{"formula": "tetragonal CrEuO2", "sg": "P4/mmm", "xc": "r2SCAN", "net spin moment [μ_B/atom]": 0.00}
{"formula": "MgSnP2", "sg": "P41212", "xc": "r2SCAN", "net spin moment [μ_B/atom]": 0.00}
{"formula": "cubic BiSn7Pd4", "sg": "P-43m", "xc": "r2SCAN", "net spin moment [μ_B/atom]": 0.00}
{"formula": "orthorhombic VTiO4", "sg": "Pca21", "xc": "r2SCAN", "remark": "the magnetic order is undecided", "net spin moment [μ_B/atom]": 0.17}
{"formula": "tetragonal SrNa2SbH", "sg": "P4/mmm", "xc": "HSE06", "net spin moment [μ_B/atom]": 0.00}
{"formula": "orthorhombic CuPbLiO4", "sg": "Imma", "xc": "r2SCAN", "net spin moment [μ_B/atom]": 0.00}
{"formula": "orthorhombic TcZr4B2As", "sg": "Amm2", "xc": "r2SCAN", "net spin moment [μ_B/atom]": 0.00}
{"formula": "α-manganese monosulfide", "xc": "r²SCAN+rVV10", "net spin moment [μ_B/atom]": 0.00}